Simulation summary

gas-phase dissociation RhCp(C2H4) → RhCp + C2H4 by PBE0-D3(BJ)//ωB97X-D3(BJ) (remark: not checked against measurements) → D_0 1.85 eV
the gas-phase dissociation Ta(NtBu)Cl3 → Ta(NtBu)Cl2 + Cl by PBE0-D3(BJ)//ωB97X-D3(BJ) (remark: not checked against measurements) → D_0 4.90 eV
gas-phase dissociation Si(CH2SiMe3)(OMe)3 → Si(CH2SiMe3)(OMe)2 + OCH3 by r²SCAN-D4//ωB97X-D3(BJ) (remark: not checked against measurements) → D_0 4.87 eV
cleavage of the SeO2–Cl bond in gas-phase SeO2Cl by CCSD(T)//ωB97X-D3(BJ) (remark: not checked against measurements) → D_0 0.45 eV
gas-phase dissociation 1-C4F8 → CF2CFCF2CF2 + F, parent molecule: octafluoro-1-butene by B2GP-PLYP-D3(BJ)//ωB97X-D3(BJ) (remark: not checked against measurements) → D_0 5.23 eV
gas-phase dissociation Hf(CF3)(OMe)3 → Hf(OMe)3 + CF3 by r²SCAN-D4//ωB97X-D3(BJ) (remark: not checked against measurements) → D_0 3.28 eV
gas-phase dissociation WF5(NEt2) → WF5 + NEt2 by B2GP-PLYP-D3(BJ)//ωB97X-D3(BJ) (remark: not checked against measurements) → D_0 3.40 eV
cleavage of the TaCl–F bond in gas-phase TaFCl by B2GP-PLYP-D3(BJ)//ωB97X-D3(BJ) (remark: not checked against measurements; includes a large, rough spin-orbit shift; a ground state's spin is unsure; spin-contaminated) → D_0 6.67 eV
gas-phase dissociation InMe2F → InMe2 + F by B2GP-PLYP-D3(BJ)//ωB97X-D3(BJ) (remark: not checked against measurements) → D_0 5.19 eV
gas-phase dissociation Ta(NEt)I3 → TaI3 + NEt by r²SCAN-D4//ωB97X-D3(BJ) (remark: not checked against measurements; a ground state's spin is unsure) → D_0 6.17 eV
the gas-phase dissociation SnH2(OH) → SnH(OH) + H by ωB97M-V//ωB97X-D3(BJ) (remark: not checked against measurements) → D_0 1.51 eV
the gas-phase dissociation CFBr2 → CFBr + Br by r²SCAN-D4//ωB97X-D3(BJ) (remark: not checked against measurements) → D_0 2.19 eV
gas-phase dissociation HfCl4(py) → HfCl4 + pyridine, py: pyridine by r²SCAN-D4//ωB97X-D3(BJ) (remark: not checked against measurements) → D_0 0.97 eV
the gas-phase dissociation GaMe2(CH2SiMe3) → GaMe2 + CH2SiMe3 by r²SCAN-D4//ωB97X-D3(BJ) (remark: not checked against measurements) → D_0 3.06 eV
cleavage of the SeOF–O bond in gas-phase SeO2F by PBE0-D3(BJ)//ωB97X-D3(BJ) (remark: not checked against measurements) → D_0 2.46 eV
the gas-phase dissociation BiMe3 → BiMe2 + CH3 by PBE0-D3(BJ)//ωB97X-D3(BJ) (remark: not checked against measurements) → D_0 2.14 eV
the gas-phase dissociation SiCl2I2 → SiCl2I + I by B2GP-PLYP-D3(BJ)//ωB97X-D3(BJ) (remark: not checked against measurements) → D_0 2.97 eV
the gas-phase dissociation GaBr3(OMe2) → GaBr2(OMe2) + Br by B2GP-PLYP-D3(BJ)//ωB97X-D3(BJ) (remark: not checked against measurements) → D_0 3.80 eV
the gas-phase dissociation TiCpMe2 → TiCpMe + CH3 by PBE0-D3(BJ)//ωB97X-D3(BJ) (remark: not checked against measurements) → D_0 2.43 eV
gas-phase dissociation SnH3(NMe2) → SnH2(NMe2) + H by B2GP-PLYP-D3(BJ)//ωB97X-D3(BJ) (remark: not checked against measurements) → D_0 2.89 eV
In(SH)3(g) dissociating to In(SH)2(g) and SH(g) by ωB97M-V//ωB97X-D3(BJ) (remark: not checked against measurements) → D_0 3.08 eV
Ni(CO)(PF3)(g) dissociating to Ni(PF3)(g) and CO(g) by ωB97M-V//ωB97X-D3(BJ) (remark: not checked against measurements) → D_0 1.67 eV
gas-phase dissociation HNEt2 → CH3CH2NHCH2 + CH3, parent molecule: diethylamine by CCSD(T)//ωB97X-D3(BJ) (remark: not checked against measurements) → D_0 3.47 eV
gas-phase dissociation SiPhF2 → SiPhF + F by r²SCAN-D4//ωB97X-D3(BJ) (remark: not checked against measurements) → D_0 5.32 eV